Computed values

transition-state theory on rev-vdW-DF2//r²SCAN+rVV10 gives the reaction N-H* + GeH4 → N-GeH3* + H2 on amorphous Si₂N₂O (1.7 NH₂/nm², 3.4 OH/nm², 3.4 NH/nm²) (1.18 nm² cell, gas at 10 Pa) (remark: this method missed its lab check on sticking probabilities; its edge-sharing tetrahedra may be unusually reactive; one patch of a glass that a learned potential made; the slab has a lower form; with estimated vibrations) a log10 of the forward rate constant from the adsorbed state (s⁻¹) at 250 °C of -5.2.
RPBE//rev-vdW-DF2 gives *Al(C₂H₅) → *Al + *C₂H₅ on CoAl(110), Al/Co-terminated (remark: this method puts whole depositions too far uphill) a ΔE of reaction with adsorbates at infinite separation of 1.09 eV.